CuAuTe2 (space group P3m1); optB88-vdW; formation enthalpy: 0.0 eV per atom
monoclinic NiCu5 (space group P2/m, #10); DFT-HSE06; N(E) within ~0.2 eV of E_F: 0.266 states/eV per atom
rhombohedral WS2; DD-r2SCANH; calculated electronic band gap: 1.5 eV [lab value: optical gap 2.07 eV (3R)]
rhombohedral AgCu5 (space group R32, #155); DFT-r2SCAN; room-temperature resistivity: 3 μΩ-cm
PbTiTeO6 (space group P312); MGGAC; hole conductivity effective mass (directional harmonic mean): 0.660 m_e
trigonal As2O3 (space group P31c, #159), at 2.5 GPa; DFT-r2SCAN; calculated lowest direct band-gap energy E_dir: 3.145 eV [lab value: As2O3 (monoclinic, P21/c) at ambient pressure: band gap 4.0 eV]
Ti2ZnIn (space group P4/mmm); r2SCAN+rVV10; N(E) within ~0.2 eV of E_F: 0.914 states/eV per atom; average electron speed at the Fermi level: 3.302 10⁵ m/s
tetragonal Y4Sn2N (space group I4/mmm, #139); DFT-PBEsol; lowest zone-center optical phonon frequency (negative if imaginary): 79.34 1/cm; e-ph resistivity at room temperature (I ∥ ab): 118.2 μΩ-cm; c-axis ρ_e-ph at room temperature: 95.16 μΩ-cm; dimensionless electron–phonon coupling λ_el-ph: 0.543; electronic MFP λ_e (T = 300 K): 2.389 nm
tetragonal ordered NaAgBr1.5I0.5 (space group P4/mmm, #123); SG4; hole conductivity effective mass (directional harmonic mean): 0.429 m_e; modulus of rigidity (Hill average): 11.20 GPa; Hill-averaged Young's modulus: 30.02 GPa; largest normal-mode wavenumber at the simulation cell's Brillouin-zone center: 203.2 1/cm; Poisson's ratio (Voigt–Reuss–Hill average): 0.340; polycrystalline longitudinal elastic wave velocity v_l: 3.008 km s⁻¹
ScAlN2 (space group I41/amd), at 12 GPa; RS-DDH; calculated electronic band gap: 1.9 eV
monoclinic Rb2LaBiTe4 (space group P2/m, #10); vdW-DF3-opt1; cell volume per atom: 39 Å³/atom
tetragonal Na5PS (space group P4/mmm, #123); SOGGA; calculated electronic band gap: 0.6 eV